Calculated properties

[HSE06 hybrid DFT] orthorhombic ZrTiNb₂N₄ (space group Pmm2, No. 25) (remark: doubtful: it includes the strain energy of another functional's geometry): formation energy per atom = -1.48 eV/atom